strontium aluminum tin silicide SrAl$_{2}$SnSi in I4mm / DFT-PBEsol / unscreened plasma energy averaged over polarisation directions: 4.555 eV / bare in-plane plasma frequency ω$_{p}$,ab: 4.528 eV / free-carrier plasma energy in the c direction: 4.608 eV / direction-averaged ρλ: 21.23 10⁻¹⁶ Ω m² / product of resistivity and electron mean free path in the ab plane: 21.14 10⁻¹⁶ Ω m² / out-of-plane (c-axis) ρλ product: 21.40 10⁻¹⁶ Ω m²